First-principles data

compound	symmetry	system	method	remark	result
H₂ adsorbed on silicon-terminated PtSi(011) (lattice axes b < a < c) with a precoverage of 12.7 Pt per nm²	-	supercell area of 1.58 nm²	r2SCAN+rVV10//rev-vdW-DF2	the same calculation in rev-vdW-DF2 missed its lab check on clean surfaces; the surface itself rearranges; the layer rearranges into a lower form than its reference; it may split as it lands; the layer is metastable	energy of adsorption (negative = exothermic) -0.32 eV
c-BN	-	Nb(B) defect	HSE06	less sure for a partly filled d or f shell; the host's gap may be too narrow	double donor level (+/2+) above Ev 1.80 eV; double donor level (+/2+) below Ec 3.99 eV; donor level (0/+) above Ev 3.37 eV; donor level (0/+) below Ec 2.42 eV
amorphous SiO₂ surface with an OH density of 4.1 nm⁻²	-	etch step (*O)2Si(OH)2 + HF(g) → (*O)2SiF(OH) + H2O(g) (HF replacing OH), four-coordinate silicon site, initial bond distances to oxygen 1.60, 1.63, 1.64 and 1.64 Å, 1.45 nm² cell	rev-vdW-DF2//r2SCAN+rVV10	not checked against measurements; one patch of a glass that a learned potential made; one site of one small amorphous model; the surface is metastable, as it has a lower form	adsorption energy before reaction (negative if bound) -0.74 eV
Hf₀.₅Zr₀.₅O₂ on Si(001) with an interfacial SiO₂ layer	-	Zr atom (bonded to 6 O at 1.96 to 2.17 Å; 2.6 Å from the defect's centre; 0.2 Å into the amorphous SiO2 from the SiO2/Hf0.5Zr0.5O2 interface nearest the channel's lower face) at an O vacancy (charge 0; 0.8 Å into the amorphous SiO2 from the SiO2/Hf0.5Zr0.5O2 interface nearest the channel's lower face) in a stack	HSE06	one small model of the interface; atoms move off their sites	q_Zr (IAO, ground state) 1.65 e
near-interface Si vacancy in SiO₂/Si(111)	-	1.9 Å into the Si from interface 1, at a site bonded to 4 Si	r2SCAN	one site in one model; a nearby site is lower; a lower state of another sort isn't counted; the carrier is trapped on other atoms nearby; the same calculation in HSE06 missed its lab check	spacing of the (q/q−1) and (q+1/q) charge transition levels, U_eff = ε(q/q−1) − ε(q+1/q), at q = -1 -0.03 eV
reaction ScCp2Cl* + Si* → ScCp2* + SiCl* on Sc/Si-terminated ScSi(010) (axes c < a < b)	-	-	optB88-vdW//rev-vdW-DF2	the same calculation in rev-vdW-DF2 missed its lab check; no saddle, and the path may rise further	energy of the highest point on the proposed path relative to the reactants adsorbed separately 2.55 eV
hydroxylated monoclinic HfO₂(001) surface (7.6 bridging OH/nm²)	-	O atom (bonded to H and C; donating an H bond to O) of intact adsorbed acetic acid, adsorption density 0.95 nm⁻²	HSE06 ΔSCF on r2SCAN+rVV10 geometries	not checked against measurements; at best metastable, as a reacted form is lower	O 1s binding energy shift relative to O bonded to H and C in gas-phase AcOH -1.15 eV
H adsorbed on clean Rh(111), coverage 24.1 nm⁻²	-	reaction H(g) → H(surface), 0.75 nm² supercell	r2SCAN+rVV10	this method missed its lab check; a rebuilt layer, which a real surface needn't reach; r2SCAN+rVV10's magnetism here may be an artefact	integral reaction energy at this coverage, averaged from zero coverage -2.69 eV
ZrO₂:Nd (Pca2₁, 6.25% cation-site substitution, 1.56% of O sites vacant for charge balance)	-	(111)-oriented film at +2% biaxial strain, single Zr₃₀Nd₂O₆₃ special quasirandom structure	LDA	not checked against measurements	a lattice parameter 5.269 Å; b 5.080 Å; cell length c 5.101 Å
amorphous Ga-Zn oxide (Ga:Zn = 2:1)	-	O atom (neighbours Ga at 1.84 Å (which has 4 O), Ga at 1.88 Å (4 O), Ga at 1.92 Å (5 O); 1.85 Å from the defect) at an O vacancy (charge +2; the missing O was bonded to 2 Ga and 1 Zn; nearest metals Ga at 1.9 Å, Ga at 2.2 Å, Zn at 2.5 Å, Ga at 3.4 Å and Ga at 3.5 Å)	HSE06 ΔSCF on r2SCAN geometries	not checked against measurements; a learned potential made the glass; without the cell's charged background, about 0.2 eV higher per unit of positive charge	XPS chemical shift ΔEb of the O 1s level relative to its mean in the defect-free film 1.31 eV
(0001)-oriented α-Al₂O₃ with a hydroxylated surface (15.3 bridging OH sites/nm²)	-	band of the bend of OH bonded to two Al (the 2nd highest in wavenumber of 3 such; one mode per cell) at the reacting site after the step O-H* + (O)2HfCl2* → (O)3HfCl* + HCl (earlier: HfCl4 binds at O-H and loses Cl as HCl, then the grafted group loses Cl as HCl to another O-H), 1.4 nm² surface cell	r2SCAN+rVV10	such values missed their lab check in r2SCAN+rVV10; the product may have lower forms	harmonic wavenumber 852 cm-1
[Ce(C₆H₅O₇)(H₂O)₅]⁺(aq) = [Ce(C₆H₅O₇)(OH)(H₂O)₄](aq) + H⁺(aq)	-	ligand, in any protonation state: citrate	ωB97M-V/C-PCM//B3LYP-D4 with no outer waters and a literature proton hydration energy	the same calculation in ωB97M-V/SMD missed its lab check	−log Ka at 25 °C -2.9
a-InGaZnO₄ (6.9 OH/nm²)	-	band of the rock of CH2 bonded to C and Zn (mixed with the rock of CH3 bonded to C; one mode per cell) at the reacting site after the step O-H* + ZnEt2 → O-ZnEt* + C2H6, 1.2 nm² surface cell	PBEsol	not checked against measurements; one small patch, and a learned potential made the glass; the product may have lower forms	IR intensity per cell from the dynamic dipole normal to the surface 0.0 km/mol
non-crystalline In-Ga oxide of metal composition In:Ga = 1:1	-	O atom (bonded to 4 In; 2.54 Å from the defect) at an O vacancy (charge 0; the missing O was bonded to 3 In and 1 Ga; nearest metals Ga at 1.6 Å, In at 2.1 Å, In at 2.3 Å, In at 2.6 Å and In at 3.2 Å)	HSE06 on r2SCAN geometries	such values missed their lab check; a learned potential made the glass	¹⁷O quadrupole coupling C_Q (eQV_zz/h) -1.94 MHz
amorphous Ga2O3	-	reaction Ga-O + HCl → Ga-Cl + H-O of one molecule with one Ga-O bond, at one 2.01 Å bond picked as typical, with the attacked Ga bonded to 6 O, and the leaving O to 3 Ga at angles of 107° and 131° to the bond	r2SCAN on r2SCAN+rVV10 geometries	the same calculation in r2SCAN+rVV10 missed its lab check on reaction energies; a learned potential made the glass; other bonds change too; the search is unsure in glasses with a metal; the molecule falls apart with no barrier	reaction energy ΔE referenced to the isolated molecule and the bare glass, negative if favorable 1.06 eV
gaseous MoOBr	-	name: bromooxomolybdenum	G0W0@ωB97X-D3(BJ)//ωB97X-D3(BJ)	not checked against measurements	binding energy of the occupied level numbered 7 from the HOMO, degenerate sets counted once 11.8 eV; binding energy of the occupied level numbered 8 from the HOMO, degenerate sets counted once 12.1 eV; binding energy of the occupied level numbered 9 from the HOMO, degenerate sets counted once 13.6 eV; binding energy of the occupied level numbered 10 from the HOMO, degenerate sets counted once 13.8 eV; binding energy of the occupied level numbered 11 from the HOMO, degenerate sets counted once 14.3 eV; binding energy of the occupied level numbered 12 from the HOMO, degenerate sets counted once 23.8 eV
the reaction Ir(cod)(Cp)* → Ir(cyclo[CCHCHCHCH])(cod)* + H* on Ir(111)	-	cod: 1,5-cyclooctadiene	harmonic transition-state theory on r2SCAN+rVV10//rev-vdW-DF2	the same calculation in rev-vdW-DF2 missed its lab check on barriers; an adsorbate's ring lies on the surface, and has nearly left its metal; the barrier may be too low, as DFT didn't follow the whole path	log10 of the backward rate constant in site⁻¹ s⁻¹ at 300 °C and unit coverages -14.2
the gas-phase reaction Hf(CH3O)(MeCp)2(CH3) + cyclo[CH2SiH2CH2SiH2] → Hf(CH2SiH2CH2SiH2(cyclo[CHCHCHCHC(CH3)]))(CH3O)(MeCp)(CH3)	-	second reactant: a molecular model of a carbosilane ring of two Si; surface modeled: a low-k organosilicate	ωB97X-D3(BJ)	another of the model's groups binds in the highest saddle, which may lie too low	entropy of the singlet transition state relative to the separated reactants at 298 K and 1 bar -194.5 J/(mol K); zero-point energy correction to the activation enthalpy from separated reactants (singlet pathway) 6.1 kJ/mol
4H-SiC	P6₃mc	Fᵢ-Si(C), cubic-like C lattice site (k), N↑ − N↓ = 1 at charge +2 and 0 at charge +1 (moments in μB), local-minimum but not lowest-energy structure at charge +1	r2SCAN	one charge is never the lowest (negative U); one charge would lose its carrier to a band; this method missed its lab check	double donor level (+/2+) above Ev 0.00 eV; double donor level (+/2+) below Ec 2.61 eV
CHOH adsorbed on Ru(10-15) precovered with 8.9 CO per nm²	-	1.35 nm² cell	RPBE//rev-vdW-DF2	the same calculation in rev-vdW-DF2 missed its lab check on clean surfaces; the search may have missed a lower arrangement of the layer	energy of formation from CH₄(g), H₂O(g) and H₂(g) 2.66 eV; coverage-induced change in adsorption energy from the clean surface (positive if weaker) 1.16 eV
one CH₄ molecule on free-standing trigonal-prismatic (1H) monolayer MoS₂ with a single-ring pore of three Mo and three S columns	-	-	r2SCAN+rVV10	r2SCAN+rVV10 missed its lab check on the few such cases measured; the empty sheet may be in a higher spin state; one such state, which may not be the lowest	energy of the chemisorbed state relative to the free gas molecule -0.59 eV
the reaction CH3N(CH)CH2CH(CH3)O* + O* → CH3N(C)CH2CH(CH3)O* + OH* on Ni(111)	-	-	r2SCAN+rVV10//rev-vdW-DF2	not checked against measurements	reaction energy with each species adsorbed separately -0.70 eV
amorphous In-Zn oxide (In:Zn = 5:1)	-	O atom (bonded to 4 In; 3.23 Å from the defect) at an O vacancy holding one H (charge -1; as H on metal; the missing O was bonded to 3 In; nearest metals In at 1.9 Å, In at 2.0 Å, In at 3.4 Å, In at 3.5 Å and Zn at 3.5 Å)	r2SCAN	not checked against measurements; a learned potential made the glass; it may ionize in a larger cell; metals trap two of the electrons, and in HSE06 such forms are almost never as stable as charge +1; without the cell's charged background, about 0.2 eV higher per unit of positive charge; with the core hole its sign may differ	initial-state contribution to the O 1s binding energy shift from the average over O atoms in the defect-free film 0.13 eV; initial-state oxygen 1s core-electron binding energy minus that of the same atom without the defect -0.08 eV
reactant complex (RC) for the ligand-exchange reaction InCl₃ + SiH₂I₂ → InCl₂I + SiH₂ClI in the gas phase	-	singlet state	ωB97X-D3(BJ)	-	entropy with respect to the infinitely separated reactants (298 K, 1 bar) -152.8 J/(mol K); Hirshfeld fragment charge (first reactant) -0.27 e